According to DFT-r2SCAN, ferroelectric SrBi2Nb2O9 has a ΔE(VB1–VB2) of 0.00 eV.

According to DFT-r2SCAN, monoclinic Fr2CuH3 (C2/c) has a ΔE(VB1–VB2) of 0.00 eV.

According to DFT-r2SCAN, rhombohedral Ba4PtO6 (R-3c) has a ΔE(VB1–VB2) of 0.15 eV.

According to DFT-r2SCAN, NaGaH3 (P21/c) has a ΔE(VB1–VB2) of 0.27 eV.

At the r2SCAN+rVV10 level, orthorhombic TlPSeS2 (Immm) shows a ΔE(VB1–VB2) of 0.01 eV.

According to r2SCAN+rVV10, orthorhombic BaCu2Te2 (Pnma) has a ΔE(VB1–VB2) of 0.16 eV.

According to r2SCAN+rVV10, Cs2US4 (I4/mmm) has a ΔE(VB1–VB2) of 0.00 eV.

According to r2SCAN+rVV10, tetragonal Tl4OF2 (I-42m) has a ΔE(VB1–VB2) of 0.93 eV.